| Formula | Theory | Remark | Relative energy of substitutional Cu, referenced to the most stable Cu state there [eV] | Energy of the Cu–vacancy complex on Al sites above the most stable Cu configuration there [eV] | Excess energy of interstitial or interstitialcy Cu over the most favorable Cu state there [eV] |
|---|---|---|---|---|---|
| diffusion of copper along the Σ3 (111)[1-10] symmetrical tilt grain boundary in face-centered cubic aluminum | DFT (PBEsol) | the same calculation in r2SCAN missed its lab check | 0.00 | 0.68 | 1.28 |